Simulation summary

## normal spinel Mg₂TiO₄, neutral Mg-site vacancy (VMg), 28-atom cell
DFT (LDA) results
net magnetic moment of the simulation cell (spin only): 2 μB
largest on-site spin moment: 0.308 μB